First-principles data

A Sr atom occupying a Hf lattice site (SrHf) in o-HfO2 (space group Pca21, #29) was studied in DD-RSH-CAM (remark: a further charge may be stable), where its highest stable defect charge state equals 2 e and its minimum stable charge q_min equals -2 e.
A S atom occupying an O lattice site (SO) in ζ-Nb2O5 (on the 8f site with 2 Nb neighbours at a mean 1.94 Å) was studied in DD-RSH-CAM (remark: a further charge may be stable), where its highest stable defect charge state equals 6 e and its minimum stable charge q_min equals 0.00 e.